{"compound": "non-crystalline GeAsTeSe (atomic ratio Ge:As:Te:Se = 11.5:24:26.4:38.1)", "method": "a learned potential", "density [g cm⁻³]": 4.624, "atomic number density ρ_0 [atoms/nm³]": 30.89, "⟨CN⟩": 2.503}